DFT results

Q: What does RPBE on rescaled rev-vdW-DF2 geometries give for a single substitutional Mn impurity in the surface plane of Mo(111) (remark: the same calculation in rev-vdW-DF2 missed its lab check on pure metals)?
A: The ΔE_subst with atomic Mn(g) as source and Mo(s) as sink is -3.38 eV and the energy of the impurity at this site relative to the same kind of site 5.2 Å deep (negative means more stable here) is -0.72 eV.

Q: What does harmonic transition-state theory on RPBE//rev-vdW-DF2 give for the elementary step Ir(acac)3(ads) → Ir(CH3C(O)CC(CH3)O)(acac)2(ads) + H(ads) on H-precovered Ir(211) (5.5 H/nm²) (1.82 nm² cell, acac: acetylacetonate) (remark: may be too fast, as any rise to the separated fragments isn't counted; the reactant is unbound in this method, so this means little)?
A: The log10 of the rate constant of the forward reaction in s⁻¹ at 200 °C is 4.8, the log10 of the rate constant of the forward reaction in s⁻¹ at 300 °C is 6.3 and the log10 of the rate constant of the forward reaction in s⁻¹ at 400 °C is 7.4.

Q: What does r2SCAN give for Cl at the symmetric (10-13)[1-210] tilt GB in Ru (hcp) (on Ru sites, solute coverage 4.5 atoms/nm²)?
A: The shortest chlorine-ruthenium distance is 2.35 Å, the minimum Cl–Cl separation is 2.70 Å, the Bader charge on the chlorine solute is -0.52 e and the additional expansion perpendicular to the boundary plane vs. the clean boundary is 0.01 Å.

Task: estimate the RPA+rSE@PBEsol//r2SCAN+rVV10 result for MeNH2 adsorbed on bare monoclinic ZrO2(-111) (molecular adsorption, coverage 0.75 nm⁻²) (remark: not checked against measurements).
Answer: E_ads (negative for stable adsorption) -1.50 eV

Task: estimate the ωB97M-V//ωB97X-D3(BJ) result for gas-phase ligand exchange between ScCl3 and Ga(CH3)3 to form Sc(CH3)Cl2 and Ga(CH3)2Cl (remark: not checked against measurements).
Answer: heat of reaction ΔH at 298 K 63.8 kJ mol⁻¹, Gibbs free energy of reaction at 100 °C and 1 bar 54.8 kJ mol⁻¹, Gibbs free energy of reaction at 200 °C and 1 bar 52.2 kJ mol⁻¹, Gibbs free energy of reaction at 300 °C and 1 bar 49.6 kJ mol⁻¹ and Gibbs free energy of reaction at 400 °C and 1 bar 46.9 kJ mol⁻¹

Q: What does PW6B95-D3(BJ)//ωB97X-D3(BJ) give for the product complex (PC) for the ligand exchange CoCl2(g) + AlH(CH3)2(g) → CoHCl(g) + Al(CH3)2Cl(g) (quartet state) (remark: not checked against measurements)?
A: The ΔH(298 K) relative to separated reactants is -163.8 kJ mol⁻¹.

Task: estimate the PBE0-D3(BJ)/SMD//B3LYP-D4 result for the aqueous cleavage of the Si-O bond of SiF-O at a corner of the cube Si8O12, whose other corners bear H (a cluster model of SiO2) by acid hydrolysis with H3O⁺ (1 M etchant, 3 more waters treated explicitly, associative channel) (remark: this method missed its lab check; probably too high, as the hydronium must stay beside the bond).
Answer: activation free energy at 25 °C (largest rise from the reactants or any earlier minimum) 106.6 kJ mol⁻¹ and base-10 logarithm of the per-bond Eyring rate in s⁻¹ at 25 °C and an etchant concentration of 1 mol L⁻¹ -5.9

Q: What does r2SCAN-D4/SMD//B3LYP-D4 give for HCl attack on a ScCl2(H2O)-OSc(OH)2(H2O) cluster representing Sc2O3 with Sc–O bond rupture in aqueous medium (3 more waters included explicitly, 1 mol dm⁻³ etchant with its components already associated, metal first takes up the new ligand) (remark: this method missed its lab check; includes the metal's uptake of water; the metal may hold too few waters; forms with a further bridge, which can be much lower, were left out)?
A: The ΔG of the reactant complex vs. separated reactants (25 °C) is -110.5 kJ mol⁻¹, the ΔG‡(TS1) vs. separated reactants (Sc–Cl formation, 25 °C) is -95.9 kJ mol⁻¹, the ΔG(separated reactants → intermediate) at 25 °C, with the bond still intact and a new ligand other than water on the metal is -130.3 kJ mol⁻¹, the relative free energy of TS2 at 25 °C (Sc-O cleavage, separated reactants taken as zero) is -78.2 kJ mol⁻¹ and the relative Gibbs energy of the post-reaction complex (25 °C, separated reactants as zero) is -102.1 kJ mol⁻¹.